First-principles data

Within r2SCAN, the 12 Zn atoms in In-Ga-Zn oxide (amorphous, 2:3:1 metal atomic ratio) (defect-free, quenched sample 3) (remark: such values missed their lab check; a learned potential made the glass) is found to have a mean absolute ⁶⁷Zn NQCC (C_Q) over all Zn nuclei of 22.5 MHz, a mean absolute ⁶⁷Zn C_Q of the 6 ZnO4 sites of 21.6 MHz and a mean absolute ⁶⁷Zn C_Q of the 5 ZnO5 sites of 18.3 MHz. Within HSE06 on r²SCAN geometries, the 12 Zn atoms in In-Ga-Zn oxide (amorphous, 3:2:1 metal atomic ratio) (defect-free, quenched sample 6) (remark: such values missed their lab check; a learned potential made the glass) is found to have a mean absolute ⁶⁷Zn NQCC (C_Q) over all Zn nuclei of 21.2 MHz, a mean absolute ⁶⁷Zn C_Q of the 7 ZnO4 sites of 20.5 MHz and a mean absolute ⁶⁷Zn C_Q of the 5 ZnO5 sites of 22.2 MHz. Within HSE06 on r²SCAN geometries, the 48 Zn atoms in amorphous Ga-Zn oxide (Ga:Zn = 1:2) (defect-free, quenched sample 5) (remark: such values missed their lab check; a learned potential made the glass) is found to have a mean absolute ⁶⁷Zn NQCC (C_Q) over all Zn nuclei of 26.4 MHz, a mean absolute ⁶⁷Zn C_Q of the 3 ZnO3 sites of 54.6 MHz and a mean absolute ⁶⁷Zn C_Q of the 43 ZnO4 sites of 24.5 MHz. Within r2SCAN, the 12 Zn atoms in gallium zinc oxide (amorphous, 5 Ga per 1 Zn) (defect-free, quenched sample 4) (remark: such values missed their lab check; a learned potential made the glass) is found to have a mean absolute ⁶⁷Zn NQCC (C_Q) over all Zn nuclei of 23.5 MHz, a mean absolute ⁶⁷Zn C_Q of the 8 ZnO4 sites of 24.5 MHz and a mean absolute ⁶⁷Zn C_Q of the 3 ZnO5 sites of 12.3 MHz.